First-principles data

Sc2YGaN4 (R3m)
functional: r²SCAN
lowest q = 0 optical phonon frequency ν$_{opt}$ (minus sign if imaginary): 88.16 cm⁻¹
average ε$_∞$: 8.838
orientationally averaged refractive index in the long-wavelength limit: 2.973

tetragonal AgCuMgSiTe$_4$ (No. 82)
functional: GGA-PBEsol
lowest q = 0 optical phonon frequency ν$_{opt}$ (minus sign if imaginary): 35.13 cm⁻¹

tetragonal CO$_2$ (No. 136), at p = 4 GPa
functional: r2SCAN+D3(BJ)
lowest q = 0 optical phonon frequency ν$_{opt}$ (minus sign if imaginary): 146.1 cm⁻¹

W2VC2Si (Amm2)
functional: MACE-MPA-0 (machine-learned potential)
lowest q = 0 optical phonon frequency ν$_{opt}$ (minus sign if imaginary): 83.85 cm⁻¹

orthorhombic Ca$_2$RuIrGaSi (No. 25), shear strain of +6.75% between the [010] and [100] directions
functional: GGA-PBEsol
lowest q = 0 optical phonon frequency ν$_{opt}$ (minus sign if imaginary): 117.7 cm⁻¹

L12 Mn$_3$Ge, +2% (001) biaxial strain
functional: HSEsol
remark: doubtful
lowest q = 0 optical phonon frequency ν$_{opt}$ (minus sign if imaginary): 143.5 cm⁻¹

tetragonal RhNi$_2$Sn (No. 123)
functional: MACE-MPA-0 (machine-learned potential)
lowest q = 0 optical phonon frequency ν$_{opt}$ (minus sign if imaginary): 101.1 cm⁻¹

CsKTe (R-3m)
functional: MACE-MPA-0 (machine-learned potential)
lowest q = 0 optical phonon frequency ν$_{opt}$ (minus sign if imaginary): 27.39 cm⁻¹

trigonal Mg$_4$SnZnO$_6$ (No. 164)
functional: SevenNet-0+D3(BJ) (machine-learned potential)
lowest q = 0 optical phonon frequency ν$_{opt}$ (minus sign if imaginary): -80.53 cm⁻¹

rhombohedral BaAs$_2$Te$_4$ (No. 166)
functional: r2SCAN+rVV10
lowest q = 0 optical phonon frequency ν$_{opt}$ (minus sign if imaginary): 27.52 cm⁻¹

rhombohedral In$_3$GaP$_3$Sb (No. 160)
functional: r²SCAN
lowest q = 0 optical phonon frequency ν$_{opt}$ (minus sign if imaginary): 40.11 cm⁻¹

rhombohedral InGa$_3$Te$_2$Se$_2$ (No. 160), +0.5% (0001) biaxial strain
functional: PET-OMat-S+D3(BJ) (machine-learned potential)
lowest q = 0 optical phonon frequency ν$_{opt}$ (minus sign if imaginary): 17.35 cm⁻¹

trigonal Ca$_2$In$_2$S$_5$ (No. 164)
functional: vdW-DF2
lowest q = 0 optical phonon frequency ν$_{opt}$ (minus sign if imaginary): 30.39 cm⁻¹

rhombohedral VGaF$_6$ (No. 148), (0001) biaxial strain, ε$_∥$ = +2.25%, ε$_⊥$ = 0
functional: HSE
lowest q = 0 optical phonon frequency ν$_{opt}$ (minus sign if imaginary): 73.96 cm⁻¹

1T-ZrTe2 (P-3m1)
functional: DFT-LDA
lowest q = 0 optical phonon frequency ν$_{opt}$ (minus sign if imaginary): 103.6 cm⁻¹

rhombohedral MgCdZnS$_3$ (No. 160), uniaxial [11$\bar{2}$0] strain of +2%, laterally clamped
functional: GGA-PBEsol
lowest q = 0 optical phonon frequency ν$_{opt}$ (minus sign if imaginary): 44.99 cm⁻¹
average ε$_∞$: 5.430
orientationally averaged refractive index in the long-wavelength limit: 2.330